Formula; Space group; System; Method; Remark; Result
Ag; Fm-3m, No. 225; unsupported Ø 0.56 nm nanowire with [111] axial orientation, made, 10 atoms per unit cell; DFT (r2SCAN); partly reconstructed from the ideal cut; N(EF) 0.241 states/(eV atom)
CoSi; P2₁3, No. 198; freestanding (100) thin film (t = 1.1 nm), 20 atomic layers thick, both Co/Si surface layers 1.32 Å above the subsurface Co/Si layer as cut; RPBE on rescaled r²SCAN geometries; functionals differ widely on its moments; N(EF) 0.685 states/(eV atom)
NiSi; Pnma, No. 62; freestanding (001) thin film (t = 0.56 nm), 8-atomic-layer slab, Si-terminated on both sides, unrelaxed spacing of 0.59 Å to the subsurface Ni layer; RPBE on rescaled r²SCAN geometries; a slightly lower magnetic state may exist; N(EF) 0.587 states/(eV atom)
Co; P63/mmc; free-standing 0.85 nm diameter [0001] nanowire, 22 atoms per repeat; r²SCAN on rescaled PBEsol geometries; -; N(EF) 0.831 states/(eV atom)
Mo2N; I41/amd; free-standing 0.37 nm thick (101) film, 6 atomic layers, both faces Mo-terminated and cut 0.94 Å above the next Mo/N layer; PBEsol on rescaled r²SCAN geometries; -; N(EF) 1.29 states/(eV atom)
HfN; Fm-3m, No. 225; random distribution of Si on the Hf sublattice, 24% of Hf sites, equivalent to 12.0 per 100 total lattice sites; r²SCAN on PBEsol geometries; "the lattice partly rebuilt itself on relaxing; not fully relaxed"; N(EF) 0.24 states/(eV atom)
TiSi2; Fddd; randomly placed Si vacancies, 2.9 per 100 lattice sites, or 4% of the Si sites; r²SCAN on PBEsol geometries; -; N(EF) 0.41 states/(eV atom)
CoSi₂; Fm-3m, No. 225; unsupported Ø 1.32 nm nanowire with [110] axial orientation, made, 41 atoms/cell, cell formula Co₁₄Si₂₇; RPBE on rescaled r²SCAN geometries; "functionals differ widely on its moments; its moments gain little, and may vanish with more k-points"; N(EF) 0.482 states/(eV atom)
Mo; Im-3m, No. 229; freestanding (100) thin film (t = 0.63 nm), 4 atomic layers thick, top surface covered by an ordered hydrogen overlayer at 10.1 atoms nm⁻²; DFT (r2SCAN); -; DOS at EF per conductor atom 0.937 states/(eV atom)
RuAl; Pm-3m, No. 221; freestanding (100) thin film (t = 1.04 nm), 7-layer slab, Al-terminated on both sides; RPBE on rescaled r²SCAN geometries; -; N(EF) 0.508 states/(eV atom)
W; Im-3m, No. 229; freestanding (100) thin film (t = 1.11 nm), 7-atomic-layer-thick film; PBEsol + non-self-consistent spin-orbit coupling on rescaled r²SCAN geometries; "the relaxation wasn't fully converged; functionals differ widely on its moments"; N(EF) 0.874 states/(eV atom)
PtSi; Pnma, No. 62; randomly located platinum vacancy defects (V_Pt), 12% of Pt sites, equivalent to 6.0 per 100 total lattice sites; DFT (PBEsol); the perfect host distorts too; N(EF) 0.24 states/(eV atom)
amorphous TiN; -; melt-quenched; DFT (PBEsol); "one sample is partly crystalline; a learned potential made the glass"; "DOS at the Fermi level 0.44 states/(eV atom); energy above the Fm-3m crystal 0.442 eV/atom"
NiSi₂; Fm-3m, No. 225; freestanding (111) thin film (t = 0.31 nm), 3-atomic-layer slab, Si-terminated on both sides, unrelaxed spacing of 0.78 Å to the subsurface Ni layer; DFT (r2SCAN); -; N(EF) 0.518 states/(eV atom)
Ni2Si; Pnma; randomly placed Ni atoms on Si sites, 3.1 per 100 lattice sites, or 9% of the Si sites; DFT (PBEsol); -; N(EF) 0.44 states/(eV atom)
amorphous Al3Ni; -; melt-quenched; r²SCAN on PBEsol geometries; "not fully relaxed; a learned potential made the glass"; "DOS at the Fermi level 0.33 states/(eV atom); energy above the Pnma crystal 0.142 eV/atom"
RhSi; P2₁3, No. 198; unsupported Ø 1.07 nm nanowire with [110] axial orientation, made, 46 atoms/cell, cell formula Rh₂₃Si₂₃; PBEsol + non-self-consistent spin-orbit coupling on rescaled r²SCAN geometries; -; N(EF) 0.376 states/(eV atom)
CoAl; Pm-3m, No. 221; freestanding (110) thin film (t = 1.2 nm), 6 atomic layers thick, top surface covered by an ordered nitrogen overlayer at 8.9 atoms nm⁻²; RPBE on rescaled PBEsol geometries; -; DOS at EF per conductor atom 0.494 states/(eV atom)
WSi2; I4/mmm; free-standing 0.68 nm thick (110) film, 3 atomic layers, with 5.6 N atoms/nm² adsorbed in an ordered layer on the top face; PBEsol + non-self-consistent spin-orbit coupling on rescaled r²SCAN geometries; -; DOS at EF per conductor atom 0.732 states/(eV atom)
Rh; Fm-3m, No. 225; freestanding (100) thin film (t = 0.76 nm), 4 atomic layers thick, top surface covered by an ordered oxygen overlayer at 6.9 atoms nm⁻²; DFT (r2SCAN); -; DOS at EF per conductor atom 1.66 states/(eV atom)
CuAl2; I4/mcm; randomly placed Al vacancies, 2.9 per 100 lattice sites, or 4% of the Al sites; r²SCAN on PBEsol geometries; -; N(EF) 0.34 states/(eV atom)
Al; Fm-3m, No. 225; unsupported Ø 0.46 nm nanowire with [110] axial orientation, made, 3 atoms per unit cell; DFT (r2SCAN); -; N(EF) 0.775 states/(eV atom)
TiSi; Pnma, No. 62; randomly located silicon vacancy defects (V_Si), 6% of Si sites, equivalent to 3.1 per 100 total lattice sites; LDA on PBEsol geometries; -; N(EF) 0.56 states/(eV atom)
Ru₂Al₃; I4/mmm, No. 139; randomly located ruthenium vacancy defects (V_Ru), 15% of Ru sites, equivalent to 6.0 per 100 total lattice sites; DFT (PBEsol); -; N(EF) 0.33 states/(eV atom)